Simulation summary

rev-vdW-DF2 run on a 4-atom Mg cluster on Si(111), with one CH3 on each top Si atom, lowest form found, unreacted with the surface (remark: the same calculation in r2SCAN+rVV10 missed its lab check) finished: binding energy per atom against isolated adatoms (positive if bound) = 0.23 eV, energy to detach one atom as an isolated adatom = 0.56 eV, energy per atom relative to the bulk metal = 1.02 eV, binding energy per atom against free atoms (positive if bound) = 0.35 eV, energy to split into adsorbed clusters of 2 and 2 atoms = 0.77 eV
DD-PBE0 on HSE06 geometries run on zinc-blende Si0.5Ge0.5, rhenium dopant on a silicon site (Re_{Si}), an ordered alloy, charge +1, spin 1, about Td symmetry, nucleus: Re with 4 Ge at 2.46 Å, part of the defect and with the most spin finished: net spin on the atom (in its Voronoi cell) = 1.656 electrons